Calculations on AlGa2PSb2 (P3m1, no. 156) (+2.25% biaxial strain parallel to (0001), zero out-of-plane strain) with r²SCAN+rVV10 yield an electronic density of states near the Fermi level (within about 0.2 eV) of 0.038 states/eV per atom.
With optB86b-vdW, we obtain for TiBa2OF6 (Cc, no. 9) (remark: doubtful) a conduction-band effective mass of 7.37 mₑ.
Calculations on GeSiN2O (Cm) (-1.5% biaxial strain in the (001) plane) with LDA (remark: doubtful) yield a hole eff. mass (directional harmonic avg.) of 3.547 mₑ.
Calculations on Zn6Te5S (P31m, no. 157) with PBEsol yield a hole eff. mass (directional harmonic avg.) of 0.238 mₑ.
With r²SCAN, we obtain for rubidium nickel chloride (RbNiCl3) (P63/mmc, no. 194) (under biaxial strain of -1.5% in the (0001) plane) a net magnetization of 0.40 μ_B/atom.
Calculations on Co2Hf (Fd-3m, no. 227) with AM05 yield a net magnetization of 0.19 μ_B/atom.
With Stillinger-Weber (force field), we obtain for HgCdS2 (Pmn21, no. 31) (remark: without LO-TO splitting) a highest-frequency Γ mode without LO–TO splitting of 371 1/cm.
Calculations on hexagonal lithium phosphide (P63/mmc, no. 194) (under biaxial strain of +1% in the (11-20) plane) with PBE yield a lowest zone-centre optic mode frequency (negative when imaginary) of 124.4 1/cm.
Calculations on a freestanding sheet of aluminum triiodide (AlI3) (biaxially strained in plane by +1%) with r²SCAN yield a calculated Eg of 2.92 eV.
Calculations on GeSiCSn (P3m1, no. 156) (+2.4% biaxial strain parallel to (0001), zero out-of-plane strain) with PBEsol (remark: doubtful: it includes the strain energy of another functional's geometry) yield a strain energy Es of 31.63 meV/atom.
With SevenNet-l3i5 (machine-learned potential), we obtain for niobium metal (Nb) a second-order elastic constant C11 of 228.1 GPa, a second-order elastic constant C12 of 150.4 GPa and a second-order elastic constant C44 of -3.32 GPa. In the lab, it shows a C11 of 253 GPa (bcc), a C12 of 132 GPa (bcc) and a C44 of 28.4 GPa (single crystal, 298 K).
With HSE06, we obtain for orthorhombic calcium chloride (Pnnm, no. 58) (under biaxial strain of -2% in the (100) plane) a calculated Eg of 7.06 eV. In experiments on unstrained CaCl2 (Pnnm), the band gap is 10.5 eV (single crystal, XPS and quantum yield).